Simulation summary

crystal; symmetry; case; functional; result
Al3GaIn2As6; C2/m; neutral Al monovacancy (V_Al) (site 2 of 2), 36 atoms per supercell, pure elements as reference; r²SCAN; formation energy 0.93 eV
Li2TaNbO6; R3; neutral Li interstitial, 40-atom cell; PBEsol; largest shift of a host atom 0.437 Å
B2 RuAl; Pm-3m; (110) surface, 8.4 Å film; PBE; density of states within about 0.2 eV of the Fermi level 0.860 states/eV per atom
AuK2Sb; Cmcm; -; PBEsol; theoretical band gap 0.92 eV